amorphous Si3N4 with 4.3 NH2 and 4.3 NH per nm², reaction NH2* + PhCOOH → C7H5O2* + NH3 (PhCOOH = benzoic acid), 1.16 nm² cell, gas at 10 Pa | transition-state theory on HSE06-D3(BJ)//r2SCAN+rVV10 (remark: r2SCAN+rVV10 missed its lab check on sticking probabilities; its edge-sharing tetrahedra may be unusually reactive; one patch of a glass that a learned potential made; the slab has a lower form) | log10 of the net rate per site in s⁻¹ at 150 °C, ignoring competing reactions: 0.7 | log10 of the net rate per site in s⁻¹ at 250 °C, ignoring competing reactions: 0.6 | log10 of the net rate per site in s⁻¹ at 350 °C, ignoring competing reactions: 0.3 | log10 of the net rate per site in s⁻¹ at 450 °C, ignoring competing reactions: 0.1
cyclo[CCCHCH(O)CHCH]* + O* → cyclo[CCCCHCH(O)CH]* + OH* on Mo(110) | RPBE//rev-vdW-DF2 | energy barrier measured from the isolated adsorbed reactants: 2.23 eV
the aqueous cleavage of the Ge-Si bond of Ge(SiH3)2(OH)-SiH3 (a cluster model of SiGe) by OH⁻, 3 further explicit waters, etchant at 1 mol/L, direct path with no adduct | ωB97M-V/SMD//B3LYP-D4 (remark: this method missed its lab check) | E_el(reactant complex) − E_el(separated reactants): -53.2 kJ mol⁻¹ | intermediate's electronic energy (after bond scission and attachment of a new group to the center) referenced to the reactants at infinite separation: 11.2 kJ mol⁻¹ | electronic energy of the second saddle point (H transfer) relative to the separated-reactant asymptote: 39.2 kJ mol⁻¹ | electronic energy of the post-reactive complex measured from the reactants at infinite separation: -53.9 kJ mol⁻¹
HF/Ir(111), clean surface, molecular adsorption, coverage 0.98 nm⁻² | r2SCAN+rVV10 | d_min(F_ads···Ir_surf), nonbonded: 2.73 Å | maximum adsorption-induced F–H bond length change: 0.012 Å